formula, symmetry, method, reflectance (450 nm) [%], reflectance (550 nm) [%], reflectance (633 nm) [%], reflectance (650 nm) [%]
hexagonal Zr10Al3Sb3, P-62m, r2SCAN, 47, 55, 53, 53
cubic TiVPtZn, F-43m, r2SCAN, 57, 60, 61, 60